Formula, Space group, Case, Method, Work function [eV]
ZrAu₂Al₂ (100) surface, "P4/nmm, no. 129", 4.1-Å-thick slab, r²SCAN+SOC, 4.26